Computed values

## tetragonal Na (elemental sodium) (space group P4₂/mnm), (501) surface plane
DFT (r2SCAN) results
surface energy: 0.24 J/m2
observed: Na (bcc, Im-3m): mean surface energy = 0.273 J/m² (polycrystal, ultrasonic measurement)

## trigonal LaWCoNiSi₂ (101̄2) (space group P3m1), spin-restricted
DFT-PBEsol results
surface energy: 1.94 J/m2

## monoclinic Dy₂O₂(O₂) (space group C2/m), (201) surface plane
DFT (r2SCAN) results
surface energy: 1.13 J/m2

## rhombohedral LiRh₇O₁₂ (0001) (space group R3)
DFT (r2SCAN) results
surface energy: 1.19 J/m2

## trigonal Cd₅Se₄S (101̄0) (space group P3m1)
r2SCAN+rVV10 results
surface energy: 0.45 J/m2

## rhombohedral Cd₄TeS₃ (112̄0) (space group R3m)
r2SCAN+rVV10 results
surface energy: 0.44 J/m2

## BaSrCaTeO6 (space group R3), (0001) surface
DFT (r2SCAN) results
surface energy: 1.20 J/m2

## monoclinic Cr₅Ge₃ (100) (space group Cc)
DFT (r2SCAN) results
surface energy: 1.39 J/m2

## Li7Zn2P (space group R3m), (10-14) surface
DFT-PBEsol results
surface energy: 0.61 J/m2

## rhombohedral Ir₈As₈Te₃Se₅ (0001) (space group R3)
r2SCAN+rVV10 results
remark: may be polar
surface energy: 1.72 J/m2

## rhombohedral K₃Sc₄Te₈ (011̄5) (space group R3̄m)
r2SCAN+rVV10 results
surface energy: 0.46 J/m2

## monoclinic Ba₂Si₃O₈ (dibarium trisilicate) (space group P2₁), (101) surface plane
DFT (r2SCAN) results
surface energy: 0.99 J/m2

## orthorhombic LaTa₃O₉ (010) (space group Pnma)
DFT (r2SCAN) results
surface energy: 1.27 J/m2

## tetragonal ZnAl₂Se₄ (zinc aluminum selenide) (space group I4̄), (101) surface plane
r2SCAN+rVV10 results
surface energy: 0.77 J/m2

## Zr3SiO8 (space group I-42m), (110) surface
DFT (r2SCAN) results
surface energy: 1.48 J/m2

## orthorhombic Ti₂BN (111) (space group Cmcm)
DFT (r2SCAN) results
surface energy: 2.13 J/m2

## B2SO6 (space group P21/c), (001) surface
r2SCAN+rVV10 results
surface energy: 0.39 J/m2

## cubic Ru₄Ge₃ (310) (space group I4̄3d)
DFT (r2SCAN) results
remark: perhaps lowered by a distortion
surface energy: 0.86 J/m2

## rhombohedral Ra₂P (101̄7) (space group R3̄m)
r2SCAN+D4 results
surface energy: 0.31 J/m2

## triclinic CuMg(OH)₄ (001) (space group P1̄)
r2SCAN+U+rVV10 results
surface energy: 0.40 J/m2

## OsBeSi (space group Ama2), (013) surface
DFT (r2SCAN) results
remark: may be polar
surface energy: 2.52 J/m2

## trigonal Cu₂NiSi (011̄2) (space group P3̄m1), spin-restricted
DFT (r2SCAN) results
remark: perhaps lowered by a distortion
surface energy: 1.05 J/m2

## hexagonal La₂CuAl₃ (112̄1) (space group P6/mmm)
DFT (r2SCAN) results
surface energy: 1.06 J/m2

## orthorhombic LiZn₂AlO₄ (120) (space group Pmn2₁)
DFT (r2SCAN) results
surface energy: 1.15 J/m2